Formula, Space group, System, Theory, Remark, Result, experimental value
LuZrNO2, I212121, at 8 GPa, r2SCAN, -, volume 13 Å³ per atom, -
In4AlN5, Cm, -, HSE06, -, lattice constant a 11.40 Å; lattice constant b 3.425 Å; lattice constant c 8.429 Å; density 6.450 g/cm³; mean distance to the nearest neighbour 2.049 Å; β of the conventional cell 119.5 °, -
Ru2NiGe2, I4mm, -, LDA, doubtful: it includes the strain energy of another functional's geometry, energy of formation -0.1 eV per atom, -
GdHgGa, P63/mmc, -, SevenNet-l3i5 (machine-learned potential), -, bulk modulus 66 GPa, -
FeSi, P21/c, -, r2SCAN, -, net moment 0.5 μB per atom, "FeSi (phase not stated): saturation moment per atom 0.1 μB (5 K, disordered alloy, per Fe atom, magnetisation measurements)"
TaRu6Al5, Cmmm, -, PBEsol, -, density of states within about 0.4 eV of the Fermi level 0.646 states/eV per atom; shear modulus (Hill average) 118.2 GPa; Young's modulus (Hill average) 303.1 GPa; Poisson's ratio (Hill average) 0.282; longitudinal speed of sound in a polycrystal 6.436 km/s; transverse speed of sound in a polycrystal 3.547 km/s, -
Cs3Cu2I, P4/mmm, -, PBEsol, -, volume 40 Å³ per atom, -
RbSbSeTe, R3m, -, PBEsol, doubtful, hole mass (harmonic mean over directions) 0.689 m_e, -
Ni3Ga, I4/mmm, -, r2SCAN, -, mean Fermi velocity 1.806 10⁵ m/s; shear modulus (Hill average) 71.95 GPa; Young's modulus (Hill average) 193.3 GPa; elastic constant C11 282.0 GPa; elastic constant C12 140.8 GPa; elastic constant C13 192.4 GPa, -
Cu8Ru, I4/mmm, -, r2SCAN+SOC, -, calculated band gap 0.0 eV, -
Sr2CaNBi, P4/mmm, -, PBEsol, -, bulk modulus 51 GPa, -
Pb3SnS4, Pmn21, -, PET-MAD-S 1.6 (machine-learned potential), -, volume 27 Å³ per atom, -
Hf4InC2Sb, P-6m2, -, SevenNet-l3i5 (machine-learned potential), -, energy of formation -0.8 eV per atom, -
MnGe2, P4/mmm, "AFM, alternating (001) planes", TM, -, density of states within about 0.4 eV of the Fermi level 0.445 states/eV per atom; largest spin moment on one atom 0.833 μB, -
NiGe2, Cmce, -, vdW-DF-cx, -, density of states within about 0.4 eV of the Fermi level 0.369 states/eV per atom, -
Co2Pt7, P-31m, -, r2SCAN+SOC, -, net moment 0.7 μB per atom, -